Calculated properties

Crystal & Case & Theory & Remark & Result \\
\hline
Si(100)(2×1) with H–Si–Si–H dimers after replacement of H by F to a coverage of 3.4 × 10¹⁴ atoms/cm² & recoil ejection of SiF from the surface, whole SiF group kicked along the outward surface normal, 3 Si–Si bonds to the surface, group's Si atom 1.51 Å below the topmost atom, 1.18 nm² cell, 0 K & HSE06 on r²SCAN geometries & the same calculation in r2SCAN missed its lab check on differences between elements' cohesive energies & frozen-atom removal energy (to take neutral SiF far away with every atom frozen) 6.46 eV \\
α-cristobalite SiO2(101) with 4.9 OCH3 per nm² & recoil ejection of CH3 from the surface, CH$_{3}$ with 1 C-O bond to the surface given a translational kick straight out along the normal, its C starting 1.02 Å under the highest atom, in a 1.63 nm² cell at 0 K & DFT (r2SCAN) & not checked against measurements & frozen-atom removal energy (to take neutral CH3 far away with every atom frozen) 4.51 eV \\
Cl-terminated Si$_{0.5}$Ge$_{0.5}$(100)-(2×1) (one Cl per dimer atom) & recoil ejection of GeCl from the surface, kick along the outward normal to the group GeCl as a whole, which has 1 Ge-Ge and 2 Ge-Si bonds to the surface and whose Ge lies 2.07 Å below the highest atom, 1.22 nm² cell at 0 K & RPBE on r²SCAN geometries & not checked against measurements & frozen-atom removal energy (to take neutral GeCl far away with every atom frozen) 4.27 eV \\